Crystal  System  Method  Remark  Initial-state contribution to the O 1s binding energy shift from the average over O atoms in the defect-free film [eV]  Initial-state oxygen 1s core-electron binding energy minus that of the same atom without the defect [eV]
a-InGaZnO4 at a low density of 4.75 g/cm³  O atom (bonded to 2 Ga and 2 Zn; 3.72 Å from the defect) at interstitial H (charge -1; as a hydroxyl; nearest metals Ga at 2.4 Å, Ga at 2.5 Å, Zn at 2.5 Å, Zn at 3.2 Å and In at 3.4 Å)  r²SCAN  not checked against measurements; a learned potential made the glass; metals trap two of the electrons, and in HSE06 such forms are almost never as stable as charge +1; includes a lasting rearrangement of the glass; without the cell's charged background, about 0.2 eV higher per unit of positive charge; with the core hole its sign may differ  0.95  0.20